Calculated properties

NaCl-type barium selenide(001) surface, 6.6 Å slab by PBE+rVV10L → ionization energy 4.2 eV; vs lab value: BaSe (cubic, Fm-3m): ionisation energy = 4.7 eV (298 K, photoelectric threshold)
lithium zinc thiophosphate(100) surface (space group I-4), 8.6 Å slab by HSE06@PBE → ionization energy 7.0 eV
In2O3 (space group C2/m), (001) surface, 13.2 Å film by PBEsol → ionization energy 6.6 eV; vs lab value: In2O3 (Ia-3): ionisation energy = 8.15 eV
O3-type sodium chromium disulfide(11-20) surface (space group R-3m), 7.1 Å slab by r2SCAN → ionization energy 4.6 eV
Ti2N2O(010) surface (space group Cmc2_1), 12.1 Å slab by PBE → ionization energy 4.6 eV
CuPt-ordered InGaP2(11-20) surface, 4.0 Å slab by PBE0@PBE → ionization energy 6.3 eV
boron nitride (space group P-6m2), nanosheet, 4-layer by rev-vdW-DF2 (remark: doubtful) → ionization energy 6.0 eV
Al2SeS, nanosheet by PBEsol (remark: doubtful) → ionization energy 6.1 eV
carbon(110) surface (space group Fd-3m), 5.0-Å-thick slab passivated with hydrogen by LDA → ionization energy 3.8 eV
HfTiS4 (space group P2/m), nanosheet, 2-layer by HSE03 → ionization energy 6.5 eV
In2AlP2As(100) surface (space group Imm2), 8.3 Å slab by PBE → ionization energy 5.3 eV
Ga3AlAs4(11-20) surface (space group P3m1), 10.0 Å slab by PBEsol → ionization energy 5.2 eV